1. (110)-oriented ZnCuNi2 surface (Fm-3m), 6.1 Å film: DFT (PBEsol) work function 5.02 eV
2. beta-GaSe (P63/mmc), sheet, 2 layers: r2SCAN+D4 hole mass (harmonic mean over directions) 2.033 m_e
3. TaCu3Se3S (R3m): r2SCAN meta-GGA volume 22.3 Å³/atom
4. Al10CrW (P312), Ge at the Al position (Ge_Al) (site 2 of 5), 1 in 30: PET-OMAD-S (machine-learned potential) substitution energy 0.70 eV